When Cu10Sb3 [P63/m] is calculated with r²SCAN, the plasma frequency ω_p is 3.52 eV, the RMS Fermi velocity is 5.54 ×10⁵ m/s, the electrical resistivity times electron MFP is 24.3 ×10⁻¹⁶ Ω m², the minimum unscreened plasma frequency is 2.90 eV, the maximum plasma energy ħω_p is 4.51 eV and the resistivity–mean free path product along the best axis is 15.8 ×10⁻¹⁶ Ω m². We ran r²SCAN on Ra2YbRuO6 [Fm-3m, No. 225] and found that its CBM effective mass is 12.00 m_0. We ran r²SCAN on WMnAl2 [P4mm, No. 99] (remark: metallic, and in good metals electrons carry most of the heat) and found that its B/G is 1.48, its P-wave velocity V_P is 6.42 km/s, its shear-wave speed c_s is 3.83 km/s, its mean acoustic wave velocity is 4.24 km/s, its Debye temperature θ_D is 529 K and its κ_L,min is 1.4 W m-1 K-1. When CoNi2Al3 [P4/mmm, No. 123] is calculated with r²SCAN, the DOS(E_F) is 0.34 per eV per atom. We ran r2SCAN+U+rVV10 on CuH10As4O16 [P-1] and found that its E_f is -1.19 eV/atom. When FeNi6Pt5 [Immm, No. 71] is calculated with r²SCAN, the cell volume per atom is 12.8 Å3/atom. When RbCeCu2P2 [P-3m1] is calculated with r²SCAN, the band center ε_3d − E_F of occupied Cu states is -3.26 eV, the number of electrons in occupied 3p states per P atom is 4.2 and the band center ε_3p − E_F of occupied P states is -3.01 eV. When Ca2NiTiO6 [R-3] is calculated with r2SCAN+U, the modulus of the nickel nuclear quadrupole coupling e²Qq/h is 2.04 MHz, the max. NQR freq. (Ni) is 1.02 MHz, the EFG tensor eigenvalue V_zz for Ti is 0.86 ×10²¹ V/m², the η_Q(Ti) is 0.00, the modulus of the titanium nuclear quadrupole coupling e²Qq/h is 5.13 MHz and the max. NQR freq. (Ti) is 1.10 MHz. We ran r2SCAN+rVV10 on C2H5O6P [P2_1/c, No. 14] and found that its electron effective mass m_e* along the b direction is 4.5 m_0. We ran HSE on AgBiO(AsO4) [C2/c, No. 15] and found that its theoretical energy band gap is 0.00 eV. When K2ThBr2Cl4 [I4/mmm] is calculated with HSE, the theoretical energy band gap is 5.76 eV. We ran r²SCAN on La6YMg5 [Cmmm, No. 65] and found that its ⟨q_Bader⟩(La) is 0.54 e, its ⟨q_Bader⟩(Y) is -0.39 e and its ⟨q_Bader⟩(Mg) is -0.58 e. When RbPbMgCl6 [P-31c, No. 163] is calculated with r2SCAN+rVV10, the theoretical energy band gap is 0.33 eV. When Na2UPuTe4 [P2/m, No. 10] is calculated with r2SCAN+rVV10, the magnitude of the U spin magnetic moment with spin-orbit coupling is 2.55 μB, the magnitude of the Pu spin magnetic moment with spin-orbit coupling is 4.88 μB and the total spin moment M_spin with spin–orbit coupling (SOC) is 7.75 μB per formula unit. We ran r²SCAN on ScMoB2 [Pmc21] and found that its d_NN(B–B) is 1.81 angstrom, its NN Mo–B separation is 2.29 angstrom and its NN Sc–B separation is 2.45 angstrom. We ran r2SCAN+rVV10 on the Mössbauer hyperfine parameters of 121Sb in FrNa2SbS4 [I-42m, No. 121] and found that its isomer shift (IS) at the Sb site relative to InSb is 2.89 mm/s, its electric quadrupole interaction parameter eQV_zz for antimony is 0.18 mm/s, its EFG tensor eigenvalue V_zz for Sb is -0.41 ×10²¹ V/m² and its η_Q(Sb) is 0.00.